Compound; Symmetry; Functional; Calculated E_g^dir (G0W0+SOC) [eV]; Calculated direct QP gap minus fundamental QP gap (G_0W_0, SOC included) [eV]
LiBeP; P6₃mc; G0W0@r2SCAN; 2.89; 0.42
Li₃PH₂; Pmc2₁; G0W0@r2SCAN (without spin-orbit coupling, for such light atoms); 3.67; 0.10
SrAuSeF; Cmme; G0W0@r2SCAN (with r2SCAN's spin-orbit coupling added); 2.15; 0.15
Tl3PO4; P-3; G0W0@r2SCAN (with r2SCAN's spin-orbit coupling added); 4.33; 0.28